Calculated properties

Crystal & Symmetry & System & Functional & Remark & Result \\
\hline
AuPd2Si4 & R-3m & neutral Pd-site vacancy, 28-site supercell, all Δμ = 0 relative to the elemental phases & HSE06 hybrid DFT & doubtful: it includes the strain energy of another functional's geometry & energy of formation 2.03 eV \\
Ga2Ni2Sr & I4/mmm & - & GGA-PBEsol & - & bulk elastic modulus 66 GPa \\
CdGaSbSe & R3m & - & PET-OMAD-S (machine-learned potential) & - & lowest zone-center optical phonon frequency (negative if imaginary) 37.41 1/cm \\
GaNb(101) slab & I41/amd & film 10.7 angstroms in thickness & r2SCAN meta-GGA & - & DOS within ~0.2 eV of EF 0.494 states/eV per atom \\
PSiTa(100) slab & P4/nmm & film 10.2 angstroms in thickness & mBEEF & - & electron work function 4.74 eV \\
Sr2Rh4AgSb3 & P-4m2 & Pd substituting for Rh (site 1 of 3), 1 in 16 & GGA-PBEsol & - & DOS within ~0.4 eV of EF 0.636 states/eV per atom \\
OSY(110) slab & Cmce & film 7.7 angstroms in thickness & HISS+SOC & doubtful: it includes the strain energy of another functional's geometry & surface energy 1.17 J/m2 \\
Ca2S4Sn(100) slab & Pbam & film 17.6 angstroms in thickness & HSE06 hybrid DFT & - & calculated smallest valence-to-conduction band gap at the same k-point 1.702 eV \\
AgZr3 & Pm-3n & Pd substituting for Ag, x_Pd = 12.5% & GGA-PBEsol & - & DOS within ~0.4 eV of EF 1.144 states/eV per atom \\
MnFe2CoPt2 & P4mm & (110) surface, 7.4 Å film & GGA-PBEsol & - & DOS within ~0.2 eV of EF 1.229 states/eV per atom; spin polarization near the Fermi level -25.47 %; maximum local spin moment 3.194 μ_B \\
Y6S3Te2Se4 & P1 & - & DFT-LDA & doubtful: it includes the strain energy of another functional's geometry & excess enthalpy over a mechanical mixture of R3m Y2SSe2 and R3m Y2STe2 13.23 meV per atom \\
InSe3Y4 & I4/mmm & S substituting for Se (site 2 of 2), substituted fraction x = 1/15 & GGA-PBEsol & - & ΔE_sub -0.36 eV \\
Zr4MoIr3 & I4/mmm & Fe substituting for Ir (site 2 of 2), 1 in 12 & GGA-PBEsol & - & ΔE_sub 1.24 eV \\
IrNZr3 & Cmcm & Sn substituting for Zr (15-fold site), substituted fraction x = 1/18 & r2SCAN+SOC & doubtful: it includes the strain energy of another functional's geometry & ΔE_sub 1.80 eV \\
B20 AlPt & P213 & Mg substituting for Al, x_Mg = 12.5% & r2SCAN meta-GGA & - & lattice parameter a 4.898 Å; average distance from the dopant site to its 7 nearest neighbors 2.675 Å; volume change per atom 1.216 % \\
Fe4Sn6Y & - & (001)-cut slab, film thickness ~9 Å, plane indexed on the ordered lattice, Pb replacing the outermost Sn atoms & AM05 & - & DOS within ~0.2 eV of EF 0.831 states/eV per atom; spin polarization near the Fermi level -31.83 %; maximum local spin moment 1.958 μ_B \\
Cr3V5 & - & (110)-cut slab, thickness of about 8 Å, with substitution of the outermost Cr by Mo & HSE06 hybrid DFT & - & calculated energy band gap 0.00 eV \\
Al4AsPSb2 & C2 & - & GW (G0W0 from r2SCAN) & - & calculated energy band gap 1.82 eV \\
FePdPt5 & Cm & - & r2SCAN meta-GGA & - & DOS within ~0.4 eV of EF 0.944 states/eV per atom; spin polarization near the Fermi level -18.23 %; maximum local spin moment 3.385 μ_B \\
Mo3V5 & P4/mmm & Hf substituting for Mo (site 2 of 2), substituted fraction x = 1/12 & r2SCAN meta-GGA & - & lattice parameter a 3.055 Å; lattice constant c 12.18 Å; average distance from the dopant site to its 8 nearest neighbors 2.719 Å; volume change per atom 1.286 % \\
C2WY & Pnma & Si substituting for C (next to 2 W), substituted fraction x = 1/16 & HSE06 hybrid DFT & - & ΔE_sub 2.20 eV \\
CuIrS2(11-20) slab & R-3m & film 7.1 angstroms in thickness & optB86b-vdW & - & VBM depth below vacuum 5.33 eV \\
NSi3Zr5 & P63/mcm & Ge substituting for Si, substituted fraction x = 1/12 & HSE06 hybrid DFT & - & DOS within ~0.4 eV of EF 0.328 states/eV per atom \\
Cd2Hg8S5Se5 & Cm & - & HSE06 hybrid DFT & - & calculated largest gap near EF 0.362 eV; calculated highest occupied to lowest unoccupied eigenvalue gap 0.362 eV \\
PtNiAl2 & Fm-3m & (110) surface, 6.3 Å film & r2SCAN meta-GGA & - & surface energy 1.42 J/m2 \\
Mg2Rh2Zn(101) slab & P4/mbm & film 13.2 angstroms in thickness & BEEF-vdW & doubtful: it includes the strain energy of another functional's geometry & surface energy 1.55 J/m2 \\
Mg2Rh3Si & Cmmm & (010) surface, 19.0 Å film & GGA-PBEsol & - & electron work function 4.51 eV \\
BiSn5Y8 & I-4 & neutral Sn-site vacancy (site 2 of 2), 28-site supercell, all Δμ = 0 relative to the elemental phases & GGA-PBEsol & - & energy of formation 3.33 eV \\
AsBaHMg(101) slab & P4/nmm & film 11.9 angstroms in thickness & DFT-LDA & - & electron affinity 3.59 eV \\
ordered Sn0.25Ge0.75Se2 & C2 & - & BEEF-vdW & - & effective mass of electrons 0.33 m0 \\
dicobalt boride & I4/mcm & Ge substituting for Co, substituted fraction x = 1/16 & HSE06 hybrid DFT & doubtful: the cells may be in different spin or electronic states, so their differences needn't come from the stated change & DOS within ~0.4 eV of EF 0.180 states/eV per atom; spin polarization near the Fermi level 32.05 %; total spin moment ms of the cell 21.51 μ_B; maximum local spin moment 1.905 μ_B \\
IrNbTiV(110) slab & F-43m & film 6.5 angstroms in thickness & SOGGA & - & electron work function 4.44 eV \\